[GGA-PBEsol] RuAl (ruthenium aluminide) in Pm3̄m, No. 221, random substitution of aluminum by phosphorus, 11.8 defects per 100 lattice sites, i.e. 24% of the Al sublattice: root-mean-square displacement of atoms from their ideal lattice positions = 0.12 Å, largest principal strain against the perfect crystal at equal volume, in any cell, uncertain by up to 2 points = 0.4 %